Simulation summary

Calculations on the etch step (*Si)2(*SiH)Si(OH) + HBr(g) → (*Si)(*SiH)SiBr(OH) + *SiH (HBr breaking the Si-Si back bond) on OH/H-terminated Si(100)-(2×1), one OH and one H per dimer, with the OH groups all on one side of the row (A = 1.18 nm² per surface cell) with rev-vdW-DF2//r²SCAN+rVV10 (remark: not checked against measurements) yield an adsorption energy before reaction (negative if bound) of -0.48 eV and a product energy with respect to the separated reactants of -0.56 eV.